DFT results

According to r2SCAN, CsCl-type RuSi(110) under a thin melt-quenched Al2O3 layer (layer of 52 atoms per nm², mean of 2 samples, 96 Å² surface cell) (remark: a learned potential made the layer) has a mean Ru-Al bond length between added atoms and the substrate of 2.73 Å, a mean Ru-O bond length between added atoms and the substrate of 2.31 Å, a mean Si-Al bond length between added atoms and the substrate of 2.71 Å and a mean Si-O bond length between added atoms and the substrate of 1.75 Å.